According to r2SCAN meta-GGA, Sr3ZnRu2O9 in P-3m1 has a mean local plus induced spin moment per Ru atom of 2.68 μ_B. According to r2SCAN shifted to the HSE06 gap, NiGa2S4 in C2 has a refractive index along the b axis at 589 nm of 2.50, a refractive index na at 589 nm of 2.54 and a n(589 nm, E ⊥ ab) of 2.68. At the r2SCAN meta-GGA level, BaSnF6 in R-3m shows a calculated energy gap of 6.11 eV. According to r2SCAN meta-GGA, CaB6O10 in P21/c has a B–O nearest-neighbor distance of 1.35 Å and a Ca–O nearest-neighbor distance of 2.30 Å. At the r2SCAN+rVV10 level, Ba2Eu2Sb2O in I4/mmm shows a magnetic moment per atom of 2.00 Bohr magnetons per atom. According to r2SCAN+U, BaV13O18 in P-1 has an average atomic basin volume of barium from Bader analysis of 23.7 Å3, an average atomic basin volume of vanadium from Bader analysis of 8.3 Å3 and an average atomic basin volume of oxygen from Bader analysis of 11.8 Å3. According to r2SCAN+rVV10, MgSn4Te5 in R-3m has a Re(ε) at 633 nm of -1.8 and an absorptive part ε2 of the complex permittivity for 633 nm light of 51. According to r2SCAN meta-GGA, V2CS in P63/mmc has a second-order elastic constant C11 of 281 GPa, a second-order elastic constant C12 of 70.4 GPa, a second-order elastic constant C13 of 125 GPa, a second-order elastic constant C33 of 312 GPa and a second-order elastic constant C44 of 131 GPa. At the r2SCAN+rVV10 shifted to the HSE06 gap level, PbN2Cl2 in C2/m shows a n (λ = 589 nm, E at 23° to c) of 1.78, a refractive index along the b axis at 589 nm of 1.86 and a refractive index at 589 nm in a direction 14° from the a axis of 1.89. According to r2SCAN+rVV10, C13H19BO3 in P-1 has a H–O nearest-neighbor distance of 0.98 Å, a C–H nearest-neighbor distance of 1.08 Å, a B–O nearest-neighbor distance of 1.35 Å, a shortest C–C bond length of 1.39 Å and a C–O nearest-neighbor distance of 1.41 Å. According to r2SCAN+rVV10, BaSr2MgO in P4/mmm has a DOS at the Fermi level of 0.58 per eV per atom. At the r2SCAN+rVV10 level, Ce2SBr2 in R-3m shows a Ce–S nearest-neighbor distance of 2.85 Å and a Ce–Br nearest-neighbor distance of 3.03 Å. According to r2SCAN+rVV10 shifted to the HSE06 gap, ordered InAs0.75P0.25 in Pmm2 has a long-wavelength refractive index of 3.33, a clamped-ion dielectric permittivity ε(∞) of 11.1, a n(589 nm) of 3.72, a long-wavelength Δn of 0.012, a birefringence at a wavelength of 589 nm of 0.012 and a threshold energy for direct absorption of 1 per micrometer of 0.72 eV. According to r2SCAN meta-GGA, K2SrF6 in P-1 has a K-site Vzz of -0.98 ×10²¹ V/m², an EFG asymmetry parameter η at the K site of 0.24, a magnitude of CQ(K) of 1.42 MHz, a highest nuclear quadrupole resonance frequency of potassium of 0.718 MHz, a Sr-site Vzz of 7.76 ×10²¹ V/m² and an EFG asymmetry parameter η at the Sr site of 0.49. According to r2SCAN+rVV10, TlInSnBr6 in P312 has a Sn-site Vzz of 1.60 ×10²¹ V/m², an EFG asymmetry parameter η at the Sn site of 0.00, a Br-site Vzz of -21.2 ×10²¹ V/m², an EFG asymmetry parameter η at the Br site of 0.98, a magnitude of CQ(Br) of 158 MHz and a highest nuclear quadrupole resonance frequency of bromine of 90.9 MHz. According to r2SCAN+U, CoGaTeO6 in P42nm has a magnitude of CQ(Ga) of 9.13 MHz, a highest nuclear quadrupole resonance frequency of gallium of 4.75 MHz, a Te-site Vzz of -3.86 ×10²¹ V/m² and an EFG asymmetry parameter η at the Te site of 0.44.